Formula & Case & Theory & Remark & Projectile depth in the 1.2 fs snapshot [Å] & Projectile depth in the 7.1 fs snapshot [Å] & Projectile depth in the 13 fs snapshot [Å] & Projectile depth in the 19 fs snapshot [Å] & Projectile depth in the 27 fs snapshot [Å] & Projectile depth in the 30 fs snapshot [Å] \\
\hline
hydroxylated α-Al2O3(0001), with 15.3 bridging OH per nm² & one impact of a neutral 25 eV Ar atom, incident along the normal, aimed at a point 0.1 Å from the highest Al atom, on a line that passes 1.63 Å from H 0.8 Å above the top and 1.67 Å from H 0.8 Å above the top, slab at 0 K, depths below the host's highest atom, negative above it & r2SCAN molecular dynamics & one trajectory, not a mean & -3.32 & -2.67 & -2.03 & -1.40 & -0.75 & -0.60 \\